wurtzite GaN in P6₃mc, #186, nearest-neighbor B_Ga–B_Ga pair, C1-symmetric defect with net charge +1 by HSE06 at r²SCAN's lattice (remark: further local modes may be missing) -> ⟨d(B–N)⟩ (3 neighbors, defect B with the smaller minimum B–N distance) 1.524 Å, mean B–N distance over 3 neighbors of the defect B with the longer nearest-N distance 1.629 Å